First-principles data

According to a hydrogen-like model (on r²SCAN+rVV10's band mass), a substitutional indium impurity at the magnesium site (In_Mg) in Mg2ZnO3 (C2/m) (remark: a hydrogen-like estimate) has a HSE06 indium donor ionization energy of 0.03 eV and a distance of the deepest charge transition level from the closer band edge, calculated with HSE06 of 0.03 eV.